| Formula | Case | Theory | Remark | E<sub>B</sub>(Hf 4f7/2) (adsorbate-free surface E<sub>vac</sub> = 0, calibrated to one experimental line) [eV] |
|---|---|---|---|---|
| (-111)-oriented monoclinic HfO<sub>2</sub> after surface hydroxylation (2.3 × 10¹⁴ terminal and 2.3 × 10¹⁴ bridging OH groups/cm²) | surface Hf atom (bonded to 6 O, and to O of the adsorbate; 1.6 Å below the adsorbate-free surface's top heavy atom; one of 2 alike) beside the adsorbed product of the step O-H* + Hf(OMe)4 → O-Hf(OMe)3* + MeOH, at a coverage of 0.76/nm² | HSE06 ΔSCF on r²SCAN+rVV10 geometries | its lab check passed, but had no case like this; its calibration, in a metal, may not carry over; the product may have lower forms; less sure for a transition metal in a compound | 21.49 |